Simulation summary

| crystal | symmetry | case | functional | remark | substitution energy [eV] |
|---|---|---|---|---|---|
| Au2 Ge3 Sr2 | P21/m | As on the Ge site (9-fold site), substituted fraction x = 1/12 | DFT (r2SCAN) | - | -0.7 |
| As1 In6 P5 | P-4m2 | S on the P site (site 2 of 3), substituted fraction x = 1/10 | MACE-MPA-0 (machine-learned potential) | - | -0.3 |
| Cs2 Ge1 Se4 | C2/m | Ba on the Cs site (site 2 of 2), substituted fraction x = 1/12 | GAM | doubtful: it includes the strain energy of another functional's geometry | 0.0 |
| Al3 As1 P1 Sb1 | P3m1 | S on the As site (site 1 of 2), substituted fraction x = 1/8 | DFT (LDA) | doubtful: it includes the strain energy of another functional's geometry | -0.2 |
| chalcopyrite AgGaS2 | I-42d | Hg substituting for Ag, 1 in 8 | SevenNet-l3i5 (machine-learned potential) | - | 0.4 |
| Mg5 Pd1 Zn2 | Fmmm | Ni on the Pd site, substituted fraction x = 1/4 | hybrid DFT (HSE06) | - | 1.8 |
| GaS | R-3m | Ta substituting for Ga, 1 in 14 | r²SCAN+D3(BJ)-ATM | - | 2.2 |
| YRhAuAg | Pmmm | Li substituting for Ag, 1 in 8 | hybrid DFT (HSE06) | - | -0.3 |
| Nb3 Te4 | P63/m | In on the Nb site, substituted fraction x = 1/18 | PET-OMat-S (machine-learned potential) | - | 2.1 |
| Al5 Mo1 | C2/c | Mn on the Al site (next to 9 Al and 3 Mo), substituted fraction x = 1/30 | hybrid DFT (HSE06) | doubtful: it includes the strain energy of another functional's geometry | 0.0 |
| Ga4AlAsSb4 | R3m | Pb substituting for Al, 1 in 4 | SevenNet-l3i5 (machine-learned potential) | - | 0.8 |
| CaNi4Au8 | C2/m | Pt substituting for Au (14-fold site), 1 in 16 | r²SCAN+SOC | doubtful: it includes the strain energy of another functional's geometry | 0.1 |
| Au1 Mg3 Zn2 | P4/mmm | Al on the Zn site, substituted fraction x = 1/8 | PET-OMat-S (machine-learned potential) | - | 0.3 |
| ordered TaAs0.4P0.6 | P-6m2 | Ge on the As site, substituted fraction x = 1/6 | DFT (r2SCAN) | - | 1.4 |
| Co7 Ge6 Ti4 | Im-3m | In on the Ge site, substituted fraction x = 1/12 | MACE-MPA-0 (machine-learned potential) | - | 1.7 |
| In8PAs3Sb4 | Pmm2 | Sn substituting for In (site 8 of 8), 1 in 16 | DFT-PBEsol | doubtful | 0.6 |
| Au1 Co1 S2 | P2/c | Ag on the Au site, substituted fraction x = 1/8 | hybrid DFT (HSE06) | - | -0.2 |
| Sr2AuGe3 | Fmmm | Ga substituting for Ge (site 2 of 2), 1 in 12 | r²SCAN+SOC | doubtful: it includes the strain energy of another functional's geometry | -0.1 |
| ordered HfSb0.25As0.5P0.25 | P-6m2 | Ga on the Sb site, substituted fraction x = 1/4 | DFT (r2SCAN) | doubtful | 0.8 |
| Hf2 Li1 O6 Sc1 | R3 | Cd on the Li site, substituted fraction x = 1/4 | hybrid DFT (HSE06) | doubtful: it includes the strain energy of another functional's geometry | 5.0 |
| purple plague (AuAl2) | Fm-3m | Si substituting for Al, 1 in 16 | hybrid DFT (HSE06) | doubtful: it includes the strain energy of another functional's geometry | 0.9 |
| B3 Os2 | P63/mmc | Mo on the Os site, substituted fraction x = 1/16 | DFT (r2SCAN) | doubtful | -0.8 |
| Nb2 Pd1 S6 | C2/m | Br on the S site (site 2 of 3), substituted fraction x = 1/18 | rVV10 | - | 0.1 |
| Ag1 Au1 Mg1 Ti1 | F-43m | Li on the Ag site, substituted fraction x = 1/8 | DFT-PBEsol | - | 0.1 |